DFT results

We ran harmonic transition-state theory on r2SCAN+rVV10//rev-vdW-DF2 on the reaction MoCp(CO)2(NO)* → MoCp(CO)2* + NO* on Mo(111) (remark: the same calculation in rev-vdW-DF2 missed its lab check on barriers; it probably has a faster way to split) and found that its log10 k_fwd (s⁻¹) at 200 °C is 11.2, its log10 k_fwd (s⁻¹) at 300 °C is 11.5, its log10 k_fwd (s⁻¹) at 400 °C is 11.7, its log10 of the backward rate constant in site⁻¹ s⁻¹ at 300 °C and unit coverages is 10.0 and its log10 of the reaction probability per gas-surface collision at 300 °C is 0.0.